First-principles data

transition-state theory on PBEsol with r2SCAN+rVV10's prefactor predicts that a single Au atom adsorbed at the B step edge (triangular microfacet) of Cu(111) (remark: the same calculation in r2SCAN+rVV10 missed its lab check on barriers) has an interlayer mass-transport rate per path, hopping mechanism, downward, at 25 °C of 21000 s⁻¹, an interlayer mass-transport rate per path, hopping mechanism, downward, at 100 °C of 760000 s⁻¹, an interlayer mass-transport rate per path, hopping mechanism, downward, at 250 °C of 4.6e+07 s⁻¹ and an interlayer mass-transport rate per path, hopping mechanism, downward, at 400 °C of 4.5e+08 s⁻¹.

transition-state theory on PBEsol predicts that a lone Rh adatom at a B-type step edge on the Rh(111) surface (remark: the same calculation in r2SCAN+rVV10 missed its lab check on barriers) has an interlayer mass-transport rate per path, hopping mechanism, downward, at 25 °C of 160 s⁻¹, an interlayer mass-transport rate per path, hopping mechanism, downward, at 100 °C of 16000 s⁻¹, an interlayer mass-transport rate per path, hopping mechanism, downward, at 250 °C of 3.3e+06 s⁻¹ and an interlayer mass-transport rate per path, hopping mechanism, downward, at 400 °C of 6.2e+07 s⁻¹.

transition-state theory on r2SCAN+rVV10 predicts that a single Ir adatom at an A step (with a square microfacet), with Mg in every second site of its edge, of Ir(111) (remark: this method missed its lab check on barriers; the adatom is metastable, as it's lower once it enters or rearranges the surface; the added element's arrangement is assumed) has an interlayer mass-transport rate per path, hopping mechanism, downward, at 25 °C of 6.9e-08 s⁻¹, an interlayer mass-transport rate per path, hopping mechanism, downward, at 100 °C of 0.00058 s⁻¹, an interlayer mass-transport rate per path, hopping mechanism, downward, at 250 °C of 17 s⁻¹ and an interlayer mass-transport rate per path, hopping mechanism, downward, at 400 °C of 5200 s⁻¹.